Calculated properties

Q: What does LDA give for the P_B defect (site 4 of 4) in molybdenum chromium boride MoCrB4 (R-3m) (with 4.17% phosphorus)?
A: The density of states within about 0.4 eV of the Fermi energy is 0.373 states/eV per atom.

Q: What does PET-OMAD-S (machine-learned potential) give for Pd3BiSbSe2 (C2/m)?
A: The atomic volume is 21 Å^3/atom.

Task: estimate the PBEsol result for Hf2SnSiO8 (Pm).
Answer: electron effective mass 0.43 m_0

Q: What does MACE-MPA-0 (machine-learned potential) give for Zn5S2Se2Te (Imm2)?
A: The lowest zone-center optical phonon frequency (negative if imaginary) is 41.21 cm⁻¹.

Task: estimate the PBEsol result for ZrTiSiGe(010) (P21/m) (7.4 Å thick film).
Answer: WF 3.8 eV

Q: What does PBE+rVV10L give for a (001) film of nickel monosilicide (around 14 angstroms thick, outermost nickel swapped out for cobalt)?
A: The density of states within about 0.2 eV of the Fermi energy is 0.308 states/eV per atom.

Task: estimate the PBEsol result for Y2HfSiO7(010) (Cm) (4.6 Å thick film).
Answer: computed energy gap 3.2 eV

Q: What does PET-OMat-S (machine-learned potential) give for HfNi2Sb (P63/mmc)?
A: The heat of formation is -0.5 eV/atom.